Computed values

Crystal; Symmetry; Functional; Result
monoclinic AgPdF₆; Cc, monoclinic; r2SCAN meta-GGA; B0 44 GPa
Zn(NO3)2; R-3; r2SCAN meta-GGA; "pressure derivative of the band gap -31.5 meV/GPa; calculated volumetric deformation potential of the energy gap 1.40 eV; calculated V(∂Eg^dir/∂V) 0.47 eV; incompressibility K 44.5 GPa"
cubic CsNa₄Hg₃F₁₂; Im-3, cubic; HSE06 hybrid DFT; calculated single-spin-channel band gap 4.46 eV
trigonal ZnUSbO₆; P-31c, trigonal; r2SCAN+U; "minimum antimony–oxygen bond distance d_min 1.99 angstrom; minimum zinc–oxygen bond distance d_min 2.10 angstrom; minimum uranium–oxygen bond distance d_min 2.18 angstrom"
hexagonal Sc₂RuGa₃; P6₃/mmc, hexagonal; r2SCAN meta-GGA; "Ga 4p orbital occupancy per atom 2.4; occupied Ga 4p band centre relative to EF -3.40 eV"
tetragonal SrCu₂AlS₄; I-42m, tetragonal; r2SCAN meta-GGA; "Sr-4d N(EF) per eV per Sr atom 0.036; Cu-3d N(EF) per eV per Cu atom 0.59; Al-3p N(EF) per eV per Al atom 0.039; S-3p N(EF) per eV per S atom 0.33"
monoclinic Na₂PdF₄; P2₁/c, monoclinic; r2SCAN meta-GGA; "pressure derivative of the band gap -10.1 meV/GPa; calculated volumetric deformation potential of the energy gap 0.42 eV; calculated V(∂Eg^dir/∂V) 0.44 eV; incompressibility K 41.4 GPa"
cubic Ba₂LaPdO₆; Fm-3m, cubic; r2SCAN meta-GGA; "mean Ba Bader volume 23.9 Å^3; mean La Bader volume 16.8 Å^3; mean Pd Bader volume 10.2 Å^3; mean O Bader volume 13.7 Å^3"
monoclinic C₂H₃Cl₃; P2₁/c, monoclinic; r2SCAN+rVV10; "avg. Bader charge (C) 0.19 e; avg. Bader charge (H) 0.12 e; avg. Bader charge (Cl) -0.25 e"
orthorhombic CuMg₃Sn₂S₈; Imm2, orthorhombic; r2SCAN meta-GGA; "Cu-3d N(EF) per eV per Cu atom 1.43; Sn-5s N(EF) per eV per Sn atom 0.009; Sn-5p N(EF) per eV per Sn atom 0.015; S-3p N(EF) per eV per S atom 0.42"
hexagonal K₃NaOs₂O₉; P6₃/mmc, hexagonal; r2SCAN meta-GGA; "logarithmic derivative of the magnetic moment with respect to volume 0.29; incompressibility K 48.8 GPa"
orthorhombic La₂FeIrSi₄; Amm2, orthorhombic; r2SCAN meta-GGA; "plasma energy ħω_p 1.97 eV; r.m.s. Fermi speed 2.52 ×10⁵ m/s; interconnect figure of merit ρλ 35.8 ×10⁻¹⁶ Ω m²; minimum plasma energy ħω_p 1.39 eV; maximum Drude plasma frequency 2.22 eV; electrical resistivity times electron mean free path (ρ·λ) for transport along the best axis 28.0 ×10⁻¹⁶ Ω m²"
tetragonal Ba₂Au₇In; P-4m2, tetragonal; r2SCAN meta-GGA; "reflectance at a wavelength of 450 nm 45 %; reflectance at a wavelength of 550 nm 55 %; reflectance at a wavelength of 633 nm 62 %; reflectance at a wavelength of 650 nm 64 %"
ZrTiSbP; P-3m1; r2SCAN meta-GGA; ρλ product along the least favorable axis 47.6 ×10⁻¹⁶ Ω m²
In3Se; R-3m; r2SCAN+rVV10; "C_abs/V of a small sphere in water (400–700 nm) 12 μm²/μm³; C_abs/V of a small sphere in water (700–1350 nm) 4.2 μm²/μm³"
orthorhombic Y₃MgN; Pmmm, orthorhombic; r2SCAN meta-GGA; "reflectance at a wavelength of 450 nm 46 %; reflectance at a wavelength of 550 nm 55 %; reflectance at a wavelength of 633 nm 53 %; reflectance at a wavelength of 650 nm 52 %"